Relaxed structures from a DFT study of 4H-SiC (P63mc) with Be on 2.78% of the C sites (1.3×10²¹ cm⁻³); periodic array of neutral dopants, site beside 4 Si (quasi-cubic), at the undoped r2SCAN lattice

They can include metastable forms, forms that only their symmetry keeps from distorting, and reference structures, such as a clean host or a free molecule. Many lattices were held, and may come from another functional.

A doped cell (1 Be, 35 C and 36 Si atoms, net moment 2 μB), relaxed in r2SCAN on the undoped crystal's lattice:
72
Lattice="9.2335 0 0 -4.6167 7.9964 0 0 0 10.0772" pbc="T T T"
Si 3.078 0.003 0.008
Si -1.539 2.664 0.005
Si 1.542 2.664 0.008
Si 4.614 2.664 0.008
Si -3.079 5.332 0.005
Si 0.001 5.332 0.005
C 0.033 0.019 1.82
C 6.123 0.019 1.82
C 3.078 5.293 1.82
C 1.538 2.666 1.894
C 4.618 2.666 1.894
C 7.695 2.663 1.895
C 0.002 5.332 1.895
C 6.154 5.332 1.895
C -1.539 7.995 1.894
Si 3.078 7.108 2.353
Si 0.002 1.765 2.51
Si 3.078 1.777 2.516
Si 6.153 1.765 2.51
Si -1.539 4.442 2.523
Si 1.55 4.447 2.51
Si 4.605 4.447 2.51
Si -3.087 7.116 2.51
Si 0.009 7.116 2.51
Be 3.078 7.108 4.341
C 0.007 1.791 4.413
C 3.078 1.777 4.415
C 6.149 1.791 4.413
C -1.539 4.442 4.417
C 1.531 4.43 4.413
C 4.625 4.43 4.413
C -3.063 7.107 4.413
C -0.015 7.107 4.413
Si 3.078 0.005 5.042
Si -1.539 2.666 5.039
Si 1.543 2.663 5.042
Si 4.613 2.663 5.042
Si -3.078 5.331 5.039
Si 0 5.331 5.039
Si 0.105 0.06 5.131
Si 6.051 0.06 5.131
Si 3.078 5.21 5.131
C 3.078 0 6.926
C -1.539 2.666 6.926
C 1.539 2.665 6.926
C 4.617 2.665 6.926
C -3.077 5.331 6.926
C 0 5.331 6.926
C 0.023 0.013 6.986
C 6.132 0.013 6.986
C 3.078 5.304 6.986
Si 1.559 0.9 7.582
Si 4.597 0.9 7.582
Si 7.695 0.897 7.571
Si 3.078 3.531 7.582
Si 0 3.554 7.562
Si 6.156 3.554 7.562
Si -1.539 6.219 7.562
Si 1.531 6.215 7.571
Si 4.624 6.215 7.571
C 7.695 0.893 9.45
C 1.535 6.217 9.45
C 4.621 6.217 9.45
C 1.557 0.899 9.45
C 4.599 0.899 9.45
C 3.078 3.533 9.45
C 0.001 3.553 9.457
C 6.155 3.553 9.457
C -1.539 6.221 9.457
Si 0.016 0.009 10.046
Si 6.139 0.009 10.046
Si 3.078 5.312 10.046

A doped cell (1 Be, 35 C and 36 Si atoms, net moment 1.9 μB), relaxed in r2SCAN on the undoped crystal's lattice:
72
Lattice="9.2335 0 0 -4.6167 7.9964 0 0 0 10.0772" pbc="T T T"
Si -1.538 2.666 0
Si 1.541 2.667 0.001
Si 4.618 2.664 0.006
Si 0.001 5.329 0.002
Si 3.076 5.326 -0.001
Si 1.537 7.993 -0.001
Be -0.002 0.004 1.906
C 3.118 0.004 1.882
C 6.117 0.004 1.883
C 1.563 2.696 1.884
C 4.618 2.665 1.893
C 7.672 2.696 1.884
C 0.001 5.33 1.89
C 3.063 5.295 1.883
C 6.171 5.295 1.882
Si 3.079 1.777 2.521
Si 6.156 1.776 2.521
Si -1.538 4.442 2.521
Si 1.539 4.442 2.521
Si 4.617 4.442 2.521
Si -2.962 7.043 2.547
Si 0.001 7.106 2.52
Si 0.001 1.909 2.558
Si 2.964 7.042 2.551
C 0.001 1.806 4.448
C 3.076 1.775 4.416
C 6.159 1.775 4.417
C -1.537 4.443 4.413
C 1.538 4.443 4.413
C 4.617 4.444 4.416
C -3.055 7.095 4.44
C 0.001 7.106 4.412
C 3.055 7.094 4.444
Si 0 0 5.007
Si 3.088 -0.001 5.045
Si -1.543 2.674 5.047
Si 1.545 2.674 5.048
Si 4.618 2.665 5.036
Si -3.072 5.322 5.045
Si 0.001 5.33 5.04
Si 3.073 5.322 5.046
Si 1.53 7.995 5.046
C -1.542 2.671 6.929
C 1.544 2.672 6.929
C 4.618 2.665 6.925
C -3.072 5.323 6.926
C 0.001 5.33 6.928
C 3.074 5.322 6.927
C -4.615 7.995 6.911
C -1.53 7.995 6.926
C 1.532 7.995 6.927
Si 1.55 0.893 7.53
Si 7.687 0.892 7.53
Si 4.618 6.206 7.529
Si 4.618 0.891 7.563
Si 0.001 3.553 7.56
Si 3.082 3.551 7.564
Si 6.153 3.55 7.564
Si -1.537 6.218 7.558
Si 1.539 6.218 7.559
C 1.561 0.898 9.421
C 7.678 0.897 9.423
C 4.619 6.19 9.418
C 4.619 0.889 9.452
C 6.156 3.55 9.453
C 0.001 3.552 9.454
C 3.081 3.55 9.454
C -1.538 6.218 9.453
C 1.54 6.218 9.453
Si -4.612 7.988 9.907
Si -3.073 5.325 10.076
Si -1.533 7.994 10.075

A doped cell (1 Be, 35 C and 36 Si atoms, net moment 2 μB), relaxed in r2SCAN on the undoped crystal's lattice:
72
Lattice="9.2335 0 0 -4.6167 7.9964 0 0 0 10.0772" pbc="T T T"
Si 4.617 2.665 0.008
Be 0 0 1.826
C 3.095 0.006 1.888
C 6.138 0.006 1.888
C 1.553 2.678 1.888
C 4.617 2.665 1.898
C 7.681 2.678 1.888
C 0 5.331 1.887
C 3.074 5.313 1.888
C 6.159 5.313 1.888
Si 3.079 1.778 2.529
Si 6.154 1.778 2.529
Si -1.538 4.443 2.519
Si 1.538 4.443 2.519
Si 4.617 4.441 2.529
Si 0 7.107 2.519
Si 0 1.899 2.601
Si -2.972 7.047 2.601
Si 2.972 7.047 2.601
C 3.076 1.776 4.422
C 6.157 1.776 4.422
C -1.537 4.443 4.408
C 1.537 4.443 4.408
C 4.617 4.444 4.422
C 0 7.106 4.408
C 0 1.809 4.465
C -3.05 7.092 4.465
C 3.05 7.092 4.465
Si 0 0 5.024
Si 4.617 2.665 5.046
Si 0 5.331 5.039
Si 3.093 0 5.055
Si 6.14 0 5.055
Si -1.547 2.679 5.055
Si 1.547 2.679 5.055
Si -3.07 5.317 5.055
Si 3.07 5.317 5.055
C 0 0 6.91
C -1.544 2.677 6.926
C 1.544 2.677 6.926
C 4.617 2.665 6.934
C -3.07 5.32 6.926
C 0 5.331 6.928
C 3.07 5.32 6.926
C -1.526 7.995 6.926
C 1.526 7.995 6.926
Si 1.552 0.896 7.526
Si 7.681 0.896 7.526
Si 4.617 6.204 7.526
Si 4.617 0.891 7.572
Si 0 3.554 7.559
Si 3.08 3.553 7.572
Si 6.153 3.553 7.572
Si -1.539 6.219 7.559
Si 1.539 6.219 7.559
C 1.569 0.906 9.389
C 7.665 0.906 9.389
C 4.617 6.185 9.389
C 4.617 0.888 9.463
C 0 3.553 9.454
C 3.077 3.554 9.463
C 6.156 3.554 9.463
C -1.54 6.22 9.454
C 1.54 6.22 9.454
Si 0 0 9.919
Si 3.069 0.003 10.069
Si 6.164 0.003 10.069
Si 1.537 2.657 10.069
Si 7.696 2.657 10.069
Si 0 5.331 10.074
Si 3.085 5.337 10.069
Si 6.149 5.337 10.069
